Computed values

Ta at the bcc Mo Σ13 (431)[$\bar{1}$11] symmetric tilt boundary, 1 solute atom per 1.01 nm² / RPBE (remark: only its sign in r2SCAN was checked against measurements) / effect of solute on work of separation, per solute atom, Rice-Wang (positive = cohesion-enhancing, negative = embrittling), ground-state solute site on either fracture surface 0.23 eV
Ag in fcc Cu at the Σ = 11 symmetric tilt boundary, GB plane (113), rotation axis [1$\bar{1}$0], 1 solute atom per 0.85 nm² / RPBE (remark: only its sign in r2SCAN was checked against measurements) / effect of solute on work of separation, per solute atom, Rice-Wang (positive = cohesion-enhancing, negative = embrittling), ground-state solute site on either fracture surface -0.46 eV